ABC-type thermal ALD of Rh on Rh(100) (A = CpRh(CO)2, B = O2, C = H2), doses: 10 Pa for 2 s then 100 Pa for 10 s then 100 Pa for 10 s, with 5 s purges | a mean-field microkinetic model on optB88-vdW//rev-vdW-DF2 (worse than guessing on published processes) (remark: this model missed its lab check; the precursor already loosens a ligand as it lands; the model has no sink for the precursor's carbon, so any that stays limits growth; saturation is unsure, as dense layers rebuild the surface; self-limited growth) | net Rh deposition per ALD cycle at 200 °C 5.4 atoms/nm² | net Rh deposition per ALD cycle at 300 °C 4.2 atoms/nm² | net Rh deposition per ALD cycle at 400 °C 3.5 atoms/nm²